DFT results

2-atom palladium nucleus on the clean GaAs(110) surface, most stable structure located, not reacted with the substrate; DFT (PBEsol) (remark: the same calculation in r2SCAN+rVV10 missed its lab check; an atom lies within the surface); per-atom dissociation energy of the supported cluster into isolated adatoms: -0.08 eV; ΔE for detaching one adatom to infinite separation on the surface: -0.16 eV; ΔE per atom relative to bulk metal: 0.36 eV; binding energy per atom relative to free atoms (positive = bound): 4.08 eV
Mg3 supported on trimethylsilylated α-cristobalite SiO<sub>2</sub>(101) with OSiMe3 and OH surface densities of 2.4 and 2.4 nm⁻², respectively, most stable structure located, not reacted with the substrate; DFT (PBEsol) (remark: the same calculation in r2SCAN+rVV10 missed its lab check; an atom lies within the surface; may include a change of the surface itself; includes the cost of raising sunken adatoms to the surface); per-atom dissociation energy of the supported cluster into isolated adatoms: 0.25 eV; ΔE for detaching one adatom to infinite separation on the surface: 0.64 eV
Mg 2-mer on clean Ge(100) reconstructed p(2×2) with buckled dimers, most stable structure located, not reacted with the substrate; rev-vdW-DF2 (remark: the same calculation in r2SCAN+rVV10 missed its lab check; may include a change of the surface itself; the flat form may be barely stable, or a saddle; the flat form isn't level); per-atom dissociation energy of the supported cluster into isolated adatoms: 0.04 eV; ΔE for detaching one adatom to infinite separation on the surface: 0.08 eV; ΔE per atom relative to bulk metal: -0.18 eV; binding energy per atom relative to free atoms (positive = bound): 1.55 eV
5-atom Sn cluster on bare β-Si<sub>3</sub>N<sub>4</sub>(0001), most stable structure located, not reacted with the substrate; rev-vdW-DF2 (remark: the same calculation in r2SCAN+rVV10 missed its lab check; the surface is metastable, as it has a lower form); per-atom dissociation energy of the supported cluster into isolated adatoms: 0.33 eV; E<sub>frag</sub> (3 + 2 atoms, fragments adsorbed): 0.38 eV